Computed values

According to r2SCAN, CaIr2Ge2 [I4/mmm] has a unit cell dimension a of 4.159 Å and a cell length c of 10.36 Å. According to r2SCAN, rhombohedral ZrBaP2 [R-3m, #166] has a unit cell dimension a of 3.993 Å, a cell length c of 21.73 Å, a density ρ of 4.822 g cm⁻³, an average distance from each atom to its closest neighbor of 2.830 Å and a smallest interatomic separation of 2.712 Å. According to r2SCAN, Ga substituting for Nb in AlB2-type NbB2 [P6/mmm] (6.25% Ga) has a unit cell dimension a of 3.091 Å, a cell length c of 3.349 Å, an average of the 12 shortest interatomic distances from the doping site of 2.437 Å and an atomic volume change ΔΩ/Ω0 of 0.048 %. According to r2SCAN, rhombohedral NiBa2Ge [R3m, #160] has a unit cell dimension a of 4.333 Å and a cell length c of 26.88 Å.